Crystal & Symmetry & Case & Method & Remark & Result & expt. \\
\hline
chalcopyrite AgAlS$_{2}$ & - & sodium-for-aluminum substitution ($\mathrm{Na_{Al}}$), site fraction 1/8 & r2SCAN+D3(BJ)-ATM & - & total spin moment per cell 1.991 Bohr magnetons; maximum site-projected spin moment 0.154 Bohr magnetons & - \\
AlPO$_{4}$ & #63 & germanium-for-phosphorus substitution ($\mathrm{Ge_{P}}$), site fraction 1/8 & PBEsol & - & substitution energy 4.84 eV & - \\
AlB$_{2}$ & #191 & molybdenum-for-aluminum substitution ($\mathrm{Mo_{Al}}$), site fraction 1/24 & PBEsol & doubtful & mean density of states in a window of roughly ±0.4 eV centred on E$_{F}$ 0.129 states/eV per atom & - \\
Hf3Ge2 & P4/mbm & - & r²SCAN & - & unit-cell parameter a 7.115 angstrom; unit-cell parameter c 3.702 angstrom; crystal density 12.06 g/cc; nearest-neighbor distance averaged over all atoms 2.701 angstrom; shortest interatomic distance d$_{min}$ 2.630 angstrom & a = 7.06, c = 3.72 Å (U3Si2 type) \\